Calculated properties

At the HSE06 hybrid DFT level, AgC₂Cs in P4/mmm, #123 shows a calculated electronic band gap of 3.5 eV.
At the DFT-LDA level, Ca₂In₃MgZn₄ in C222, #21 shows a formation energy of -0.3 eV atom⁻¹.
At the r²SCAN+rVV10 level, elpasolite Cs₂CuF₆K (under biaxial strain of -1.6% in the (111) plane) shows a total magnetic moment per atom of 0.2 μ_B/atom.
At the HSE06 hybrid DFT level, CaSe₄SiTl₂ in I-42m, #121 shows a calculated Eg (direct) of 1.529 eV.
At the MACE-MPA-0 (machine-learned potential) level, NiRu₂W in P4/mmm, #123 shows a formation energy of 0.0 eV atom⁻¹.
According to HSE12s, As₂BiGa₄P in I-4, #82 (under biaxial strain of +0.8% in the (110) plane) has a calculated Eg (direct) of 0.638 eV, a strain-induced change in total energy of 1.438 meV/atom and an average of the two in-plane principal stresses (tension taken as positive) of 1.181 GPa.
According to DFT (PBEsol), Cd3ZnSeTe3 in Cm has a speed of sound (shear waves, polycrystal) of 1.675 km/s and an elastic Debye temperature θD of 178.3 K.
According to r2SCAN meta-GGA, InAlBSb3 in Cm has a ρ_calc of 5.314 g/cm3, a nearest-neighbor distance averaged over all atoms of 2.457 Å, a unit cell dimension a of 14.07 Å, a lattice parameter b of 4.184 Å, a c-axis length of 6.095 Å and a lattice parameter β (conventional cell) of 115.6 degrees.